According to PET-OMat-S+D3(BJ) (machine-learned potential), SrPtH4 [No. 71] has a mean atomic volume of 11.8 Å3/atom.
According to HSE06+D3(BJ), ordered MoSe1.5S0.5 [No. 2] has a mean atomic volume of 19.1 Å3/atom.
According to HSE06, BeZn3Te3S [No. 160] has a mean atomic volume of 24.8 Å3/atom.
At the MS-B86bl level, MgHgZnCdS4 [No. 8] shows a mean atomic volume of 23.8 Å3/atom.
At the PBEsol level, LaPt2SnP [P4/nmm] shows a mean atomic volume of 20.0 Å3/atom.
According to PBEsol, gamma′-Ni3Al [Pm-3m] has a mean atomic volume of 10.9 Å3/atom.
According to rVV10, ordered Sn0.75Ge0.25Te [No. 38] (remark: doubtful: it relaxed to a cell whose proportions differ from the given one's by over 8%) has a mean atomic volume of 33.3 Å3/atom.
At the r²SCAN+rVV10 level, YScCSe [No. 160] shows a mean atomic volume of 18.1 Å3/atom.
At the LDA level, Ca2Hf3ZrIr4 [No. 21] shows a mean atomic volume of 20.9 Å3/atom.
According to BEEF-vdW, Ba2SO [No. 115] has a mean atomic volume of 34.3 Å3/atom.
According to HSE06, CaPb2SnTeS3 [No. 6] has a mean atomic volume of 27.9 Å3/atom.
At the r²SCAN+D3(BJ) level, Te2O2SeS [No. 6] shows a mean atomic volume of 19.6 Å3/atom.
According to PBEsol, CoAg2Cu2 [No. 69] has a mean atomic volume of 13.3 Å3/atom.
At the SevenNet-0 (machine-learned potential) level, Co2AuCuN [P4/mmm] shows a mean atomic volume of 11.5 Å3/atom.
According to HSE06, BaCdCr2O8 [No. 119] has a mean atomic volume of 15.5 Å3/atom.
At the PET-MAD-S 1.6 (machine-learned potential) level, Al4AsPSb2 [No. 10] shows a mean atomic volume of 20.3 Å3/atom.
According to Stillinger-Weber (force field), Cd4HgS2Se3 [Cm] has a mean atomic volume of 26.6 Å3/atom.
At the r2SCAN level, NbVC [No. 12] shows a mean atomic volume of 12.6 Å3/atom.
At the PBEsol level, MgHf2In [P4/mmm] shows a mean atomic volume of 20.7 Å3/atom.
At the PET-OMat-S (machine-learned potential) level, AgZn2AlS4 [No. 121] shows a mean atomic volume of 20.9 Å3/atom.
At the r2SCAN level, K2Li2ThS4 [No. 12] shows a mean atomic volume of 24.4 Å3/atom.
At the r2SCAN level, Ag3TeSe3Br [R3m] shows a mean atomic volume of 28.6 Å3/atom.
At the r2SCAN level, Co11Pb5 [No. 221] shows a mean atomic volume of 14.9 Å3/atom.
At the PBEsol level, Hf3ZrRh4Cu4Zn4 [I222] shows a mean atomic volume of 14.7 Å3/atom.